{"compound": "SbSeI", "space_group": "Pnma, no. 62", "system": "gap: HSE06, wavelength: 589, thickness: 100", "method": "PBE+D3 with independent particles and HSE06's gap, at 589 nm", "index of refraction at 589 nm": 4.44, "optical anisotropy Δn (589 nm)": 0.819}
{"compound": "Th3PdAl5", "space_group": "P-62m, no. 189", "method": "DFT-r2SCAN", "calculated density [g cm⁻³]": 7.77, "energy relative to competing phases [meV per atom]": 51, "cohesive energy [eV atom⁻¹]": 4.99, "DOS at EF [per eV per atom]": 0.51}
{"compound": "BaMgScF7", "space_group": "Amm2", "method": "DFT-HSE06", "calculated minimum direct band gap [eV]": 8.31}
{"compound": "defect chalcopyrite CdIn2Se4", "space_group": "I-4, no. 82", "method": "r2SCAN+rVV10", "lowest zone-center optical phonon frequency [cm⁻¹]": 58, "wavenumber of the highest vibrational mode at the Brillouin zone center with TO–LO splitting [cm⁻¹]": 232}
{"compound": "HfSnS3", "space_group": "R-3, no. 148", "method": "r2SCAN+rVV10", "me* [m₀]": 0.61}
{"compound": "KBa2Pt3Sb3", "space_group": "P63/mcm, no. 193", "method": "r2SCAN+rVV10", "volume per atom [Å³/atom]": 29.2}
{"compound": "Ca2NiN2", "space_group": "I4/mmm, no. 139", "method": "DFT-r2SCAN", "largest site-resolved magnetic moment [μ_B]": 1.09, "μ0M [T]": 0.00, "energy by which FM order is favored over the best competing order [meV per magnetic atom]": -61}
{"compound": "ordered Zr0.5Ti0.5O2", "space_group": "Pca21, no. 29", "method": "DFT-r2SCAN", "formation energy per atom [eV atom⁻¹]": -3.53, "experiment": "ZrTiO4 (Pbcn): formation enthalpy -2024.1 kJ/mol (298 K)"}